| Crystal | Symmetry | Case | Functional | Remark | Si-29 contact hyperfine constant [MHz] | Anisotropic part b of the silicon-29 hyperfine interaction (where A∥ = a + 2b) [MHz] |
|---|---|---|---|---|---|---|
| diamond cubic elemental silicon | Fd-3m | Au_Si-Te_Si complex, charge 0, spin 1/2, about Cs symmetry, nucleus: Si with 4 Si at 2.36 to 2.37 Å, 3.81 Å from the atom with the most spin, mean of 2 alike | PBEsol on HSE06 geometries | the isotropic part lacks core polarization | -17.1 | -3.51 |
| alpha-quartz SiO2 | P3221 | Hg on Si's site, charge +1, spin 3/2, about C1 symmetry, nucleus: Si with 4 O at 1.59 to 1.69 Å, 3.96 Å from the atom with the most spin | PBEsol on HSE06 geometries | a lower, rearranged state exists; the ground state is unsure; the isotropic part lacks core polarization | 6.64 | -0.22 |
| 3C-SiC | F-43m | W on Si's site, 3C polytype, charge +1, spin 1/2, about D2d symmetry, nucleus: Si with 4 C at 1.88 to 1.89 Å, 4.36 Å from the atom with the most spin, mean of 4 alike | r2SCAN on HSE06 geometries | the isotropic part lacks core polarization | -1.73 | -0.20 |
| HfSiO4 | I41/amd | F on O's site next to Si on Hf's site, charge +2, spin 1/2, about C1 symmetry, nucleus: Si with 5 O at 1.69 to 1.93 Å and 1 Si at 2.52 Å, part of the defect, 3.15 Å from the atom with the most spin | DFT-HSE06 | the isotropic part lacks core polarization | 0.98 | -0.38 |
| beta-Si3N4 | P63/m | P on Si's site next to Ti on Si's site, charge 0, spin 1/2, about C1 symmetry, nucleus: Si with 4 N at 1.68 to 1.76 Å, 2.99 Å from the atom with the most spin | DD-PBE0 on HSE06 geometries | the isotropic part lacks core polarization | -12.1 | 0.49 |
| zircon (ZrSiO4) | - | H_i-H_i complex, charge +1, spin 1/2, about C1 symmetry, nucleus: Si with 4 O at 1.60 to 1.69 Å, 3.87 Å from the atom with the most spin | PBEsol on HSE06 geometries | this charge is never the stable one; the isotropic part lacks core polarization | -7.75 | -0.28 |
| zincblende Si0.5Ge0.5 | - | Ga_Si-Ga_Si complex, an ordered alloy, charge -1, spin 1/2, about C2v symmetry, nucleus: Si with 4 Ge at 2.40 Å, 9.92 Å from the atom with the most spin, mean of 2 alike | PBEsol on HSE06 geometries | the cell is far too small for this state; the isotropic part lacks core polarization | -1.18 | -1.63 |